DFT results

crystal & system & functional & remark & log10 of the equilibrium constant at 25 °C & standard Gibbs energy of reaction at 25 °C [kJ/mol] \\
\hline
reaction of [Ge(HO$_2$)(OH)$_5$]²⁻ with H$_2$O$_2$ in water to give [Ge(HO$_2$)$_2$(OH)$_4$]²⁻ and H$_2$O & ligand, in any protonation state: peroxide & ωB97M-V/SMD//B3LYP-D4 with 12 explicit outer waters & not checked against measurements, and ωB97M-V/SMD's mean absolute error on binding constants is 1.8 log units & 2.3 & -13.3 \\